Simulation summary

We ran PBE on AgScF₄ (R3̄m, rhombohedral) and found that its calculated direct band gap is 2.574 eV. When alpha-lithium aluminate (biaxial ε∥ = -0.5%, (112̄0) plane) is calculated with revPBE, the calculated direct band gap is 7.112 eV. Experimentally, SnTe (Fm-3m) at ambient pressure has a band gap of 0.18 eV. When rock-salt tin telluride (Fm3̄m, cubic) (P = 1.5 GPa) is calculated with r²SCAN (remark: doubtful: the gap is so narrow that the bands may be crossed or inverted), the calculated direct band gap is 0.033 eV. We ran B3LYP on La₂YLuO₆ (P3m1, trigonal) and found that its calculated direct band gap is 6.189 eV. When Li₇TaO₆ (R3, rhombohedral) is calculated with HSE06@PBE, the calculated direct band gap is 6.763 eV. When LiCa₂LaTi₄O₁₂ (I4/mmm, tetragonal) (P = 8 GPa) is calculated with HSE06, the calculated direct band gap is 3.530 eV. We ran HSE06@PBE on KLiNb₂O₆ (R32, rhombohedral) (P = 6 GPa) and found that its calculated direct band gap is 3.963 eV. When ordered Cd₀.₇₅Zn₀.₂₅S (P3m1, trigonal) is calculated with PBE0@PBE, the calculated direct band gap is 3.008 eV.